Calculated properties

Q: What does HSE12 give for a N substitutional on O (N(O)) in Hf3ZrO (space group Pm-3m) (doped with 25% nitrogen)?
A: The N(E) within ~0.4 eV of EF is 0.506 states/eV per atom.

Task: estimate the N12 result for Co5PtAl2 (space group Amm2).
Answer: N(E) within ~0.4 eV of EF 1.280 states/eV per atom, near-EF spin polarization -60.14 % and highest spin magnetic moment among all atomic sites 1.306 μB

Q: What does OFR2 give for Zr15TaAu4C8As4 (space group P3m1)?
A: The N(E) within ~0.4 eV of EF is 0.524 states/eV per atom.

Q: What does SOGGA give for a Cu substitutional on Ni (Cu(Ni)) in RhNiSi2 (space group P4mm) (site fraction 1/8)?
A: The N(E) within ~0.4 eV of EF is 0.347 states/eV per atom.

Q: What does GGA-PBEsol give for a neutral Al-on-Sc antisite in Sc3Co2Al4 (space group P-6) (27-atom cell)?
A: The N(E) within ~0.4 eV of EF is 0.580 states/eV per atom, the near-EF spin polarization is -7.09 %, the total spin moment per cell is 1.355 μB and the highest spin magnetic moment among all atomic sites is 0.485 μB.

Task: estimate the optPBE-vdW result for TiPd4Au3 (space group I4/mmm).
Answer: N(E) within ~0.4 eV of EF 0.538 states/eV per atom

Q: What does HSE give for Ti2InN (space group R-3m)?
A: The N(E) within ~0.4 eV of EF is 0.371 states/eV per atom.

Q: What does WC give for Heusler HfNi2Sn?
A: The N(E) within ~0.4 eV of EF is 0.528 states/eV per atom.

Q: What does optB88-vdW give for La6Sc3Pd2Ir10Sb9 (space group C222) (near configuration)?
A: The N(E) within ~0.4 eV of EF is 0.661 states/eV per atom.

Q: What does r2SCAN+SOC give for Y2AuAg3 (space group P4mm)?
A: The N(E) within ~0.4 eV of EF is 0.341 states/eV per atom.

Q: What does SCAN give for an Ir substitutional on Hf (Ir(Hf)) in AlB2-type hafnium diboride (space group P6/mmm) (site fraction 1/8)?
A: The N(E) within ~0.4 eV of EF is 0.190 states/eV per atom.

Q: What does WC give for a neutral missing Ca atom (v(Ca)) in Ca3La5Se8 (space group R-3m) (32-atom supercell)?
A: The N(E) within ~0.4 eV of EF is 0.441 states/eV per atom.

Q: What does r2SCAN-L give for a Sb substitutional on As (Sb(As)) (next to 6 Ti) in TiNbCAs (space group P-6m2) (site fraction 1/8)?
A: The N(E) within ~0.4 eV of EF is 0.371 states/eV per atom.

Q: What does HSE give for a neutral Ni vacancy in V2NiAu (space group P4/mmm) (32-atom cell)?
A: The N(E) within ~0.4 eV of EF is 0.644 states/eV per atom.

Task: estimate the vdW-DF-cx result for chi-WCo3.
Answer: N(E) within ~0.4 eV of EF 0.892 states/eV per atom, near-EF spin polarization -4.03 % and highest spin magnetic moment among all atomic sites 0.288 μB

Q: What does r²SCAN give for a La substitutional on Ca (La(Ca)) in Sr5Ca2 (space group C2/m) (site fraction 1/8)?
A: The N(E) within ~0.4 eV of EF is 1.262 states/eV per atom.